crystal  system  functional  remark  result
(111) surface of silicon with one H atop every top-layer Si atom  etch step (*Si)2SiF2 + H2O2(g) → (*Si)SiF2(OH) + *Si(OH) (H2O2 breaking the Si-Si back bond; once the site has reacted with 1 HF), 1.15 nm² cell  rev-vdW-DF2//r2SCAN+rVV10  not checked against measurements  reaction energy from the separated reactants to the product -4.41 eV
α-quartz SiO2(0001) with 9.7 geminal silanols per nm²  etch step (*O)SiF3 + PF5(g) → *OPF4 + SiF4(g) (PF5 breaking the last Si-O back bond; once the site has reacted with 1 HF), 1.44 nm² cell  HSE06-D3(BJ)//r2SCAN+rVV10  not checked against measurements; other bonds change too  energy of the separated products relative to the separated reactants -0.25 eV; energy of reaction from infinitely separated reactants to surface-bound products prior to desorption 1.85 eV
bare W(110) slab  reaction [C5H14NSi]* + HfCp2Cl2 → Cl* + [C5H14NSi]Hf(C5H5)2Cl* (HfCp2Cl2 = dichlorobis(cyclopentadienyl)hafnium) at a full inhibitor layer of (dimethylamino)trimethylsilane (bound by SiMe3(NMe2) → SiC5H14N* + ½ H2; 2.0 per nm²), 1.48 nm² cell  rev-vdW-DF2//r2SCAN+rVV10  not checked against measurements  energy of the adsorbed products relative to the separated reactants 0.39 eV
decomposition of surface-bound CHNH to surface-bound HCN and hydrogen adatom on Co(0001)  -  optB88-vdW//rev-vdW-DF2  not checked against measurements  ΔE_rxn (species adsorbed separately) -0.33 eV
the reaction SiHBr2* → SiBr2* + H* on Si-terminated Mo3Si(110)  -  RPBE//rev-vdW-DF2  not checked against measurements  ΔE_rxn (species adsorbed separately) 0.11 eV
amorphous TiO2 with 4.1 OH per 100 Å² of surface  reaction [C4H9S]* + Ti(NMe2)4 → NMe2* + [C4H9S]Ti(NMe2)3 (Ti(NMe2)4 = tetrakis(dimethylamido)titanium) at a full inhibitor layer of butanethiol (bound by BuSH + OH* → C4H9S* + H2O; 2.7 per nm²), less one molecule per cell,, 1.46 nm² cell  optB88-vdW//r2SCAN+rVV10  not checked against measurements; one patch of a glass that a learned potential made  energy of the separated products relative to the separated reactants 0.23 eV
AlI3_ads → AlI2_ads + I_ads on aluminum-terminated Al3Ta(110)  -  r2SCAN+rVV10//rev-vdW-DF2  this method puts whole depositions too far uphill  ΔE_rxn (species adsorbed separately) 0.28 eV
bare Ru(0001) slab  reaction C4H9S* → C4H9* + S* at a full inhibitor layer of butanethiol (bound by BuSH → C4H9S* + ½ H2; 5.7 per nm²), 1.57 nm² cell  rev-vdW-DF2//r2SCAN+rVV10  r2SCAN+rVV10 missed its lab check on layers' densities and losses; the products may lie far above their lowest places  reaction energy to the adsorbed products 0.25 eV
clean C54-TiSi2(001)  reaction HfCp(NMe2)3 → Hf(C5H5)(NMe2)2* + NMe2* (HfCp(NMe2)3 = (cyclopentadienyl)tris(dimethylamido)hafnium), 1.57 nm² cell  rev-vdW-DF2//r2SCAN+rVV10  not checked against measurements; other bonds change too; the slab has a lower form  energy of the adsorbed products relative to the separated reactants -2.52 eV
Ge monolayer on Si(001)-(2×1), bare except at the reaction site  reaction C2H5* → H* + C2H4(g) (β-hydride elimination; the group's β H atom goes to a surface Ge atom that is two bonds from its site) at the two atoms of one dimer (Ge-C2H5 and Ge-H), 2.36 nm² cell  HSE06-D3(BJ)//r2SCAN+rVV10  not checked against measurements; a state with two lone dangling bonds may have a lower, spin-polarized form  reaction energy, final state = products on the surface before desorption 1.43 eV
surface reaction CH3NC(CH3)NCH2_ads → CH3CNCH3_ads + CH2N_ads at the Al-terminated (001) surface of θ-CuAl2  -  rev-vdW-DF2  not checked against measurements  ΔE_rxn (species adsorbed separately) 0.01 eV
hydroxylated (-111) surface of monoclinic ZrO2, with 4.5 bridging OH groups per nm²  reaction HfCp2Me2 → Hf(C5H5)2Me* + Me* (HfCp2Me2 = bis(cyclopentadienyl)dimethylhafnium), 1.33 nm² cell  HSE06-D3(BJ)//r2SCAN+rVV10  not checked against measurements  reaction energy from the separated reactants to the adsorbed products, with the surface annealed -1.59 eV
the reaction MoO(NH2)* → Mo(NH)(OH)* on Mo/N-terminated β-Mo2N(001)  -  RPBE//rev-vdW-DF2  this method puts whole depositions too far uphill  ΔE_rxn (species adsorbed separately) 0.62 eV
Al(CH3CH(CH2)CH3)2(ad) + TiI4(ad) → Al(CH3CH(CH2)CH3)2I(ad) + TiI3(ad) on γ-TiAl(110) (Al-terminated)  -  RPBE//rev-vdW-DF2  this method puts whole depositions too far uphill; may include the slab's own magnetism; an adsorbed state has a lower form, perhaps behind a barrier  ΔE_rxn (species adsorbed separately) -0.91 eV
clean Si(001)-(2×1) under +1.5% biaxial strain  reaction Al (second layer) + Si (top layer) → Al (top layer) + Si (second layer) (direct exchange between the top two layers; the two bonded atoms swap places directly, with no adatom or vacancy to help), 2.44 nm² cell  RPBE//r2SCAN+rVV10  not checked against measurements; a bare dimer is flat rather than buckled in some state; on this stretched face a flat dimer may be lower  ΔE_rxn -0.36 eV; energy of reaction to the product, lowest-energy site found -0.51 eV
reaction Al(EtCp)(CH3)* → Al(EtCp)* + CH3* on Al/Ni-terminated NiAl(110)  -  RPBE//rev-vdW-DF2  this method puts whole depositions too far uphill  ΔE_rxn (species adsorbed separately) -0.23 eV
bare Pt(111) slab  reaction Mo(cht)(CO)3 → Mo(cht)(CO)2* + CO* (Mo(cht)(CO)3 = tricarbonyl(cycloheptatriene)molybdenum), 1.07 nm² cell  RPBE//r2SCAN+rVV10  not checked against measurements; its electronic state is in doubt  reaction energy from the separated reactants to the adsorbed products, with the surface annealed -0.86 eV
dissociation of Si2H6* into SiH3SiH2* and H* on the Si-terminated HfSi(210) surface (lattice parameters b < c < a)  -  rev-vdW-DF2  not checked against measurements  ΔE_rxn (species adsorbed separately) -0.51 eV
decomposition of surface-bound Mo(OH)F4 to surface-bound MoOF4 and hydrogen adatom on Mo(110)  -  RPBE//rev-vdW-DF2  this method puts whole depositions too far uphill  ΔE_rxn (species adsorbed separately) -0.66 eV
the reaction CH3NHCH* → CH3NHC* + H* on Ir(111)  -  rev-vdW-DF2  not checked against measurements  ΔE_rxn (species adsorbed separately) -0.24 eV
vitreous Ta2O5  reaction Ta-O + HF → Ta-F + H-O of one molecule with one Ta-O bond, at one 2.01 Å bond picked for a low transition state, with the attacked Ta bonded to 5 O, and the leaving O to 3 Ta at angles of 100° and 141° to the bond  PBE0-D3(BJ) on r2SCAN+rVV10 geometries  the same calculation in r2SCAN+rVV10 missed its lab check on reaction energies; a learned potential made the glass; the search is unsure in glasses with a metal; the attacked bond doesn't fully break  ΔE_rxn (vs. free molecule + empty glass, negative = favourable) -0.46 eV
amorphous HfO2 with 6.7 OH per 100 Å² of surface  reaction O-[C3H9Si]* + HfCp(NMe2)3 → O-Hf(C5H5)(NMe2)2* + [C3H9Si]NMe2 (HfCp(NMe2)3 = (cyclopentadienyl)tris(dimethylamido)hafnium) at a full inhibitor layer of (dimethylamino)trimethylsilane (bound by SiMe3(NMe2) + H* → SiC3H9* + C2H7N; 2.5 per nm²), 1.19 nm² cell  optB88-vdW//r2SCAN+rVV10  not checked against measurements; one patch of a glass that a learned potential made; other bonds change too; the separated products may be too high  energy of the separated products relative to the separated reactants -0.20 eV
amorphous Si3N4 with 4.3 NH2 and 4.3 NH per nm²  reaction NH2* + aniline → NHPh* + NH3 (surface group's replacement), 1.16 nm² cell  r2SCAN+rVV10  not checked against measurements; its edge-sharing tetrahedra may be unusually reactive; one patch of a glass that a learned potential made  energy of the separated products relative to the separated reactants -0.27 eV; net energy change for adsorption plus surface reaction, starting from separated reactants and excluding product desorption -0.79 eV; ΔE for desorption of the volatile product 0.52 eV
hydrogenated amorphous silicon carbonitride (SiCN:H) with 39% H (modelled as Si36N22C28H54)  reaction Si-N + CH3OH → Si-OCH3 + H-N of one molecule with one Si-N bond, at one 1.79 Å bond picked for a low product, with the attacked Si bonded to 4 N, and the leaving N to 3 Si at angles of 112° and 127° to the bond  PBE0-D3(BJ) on r2SCAN+rVV10 geometries  the same calculation in r2SCAN+rVV10 missed its lab check on reaction energies; the glass is a bond-switching model  ΔE_rxn (vs. free molecule + empty glass, negative = favourable) -1.81 eV